Q: What does LDA give for the (110) surface of Tl2Cu2SnSe4 (Fmm2) (4.0 Å film)?
A: The ionisation energy is 5.30 eV.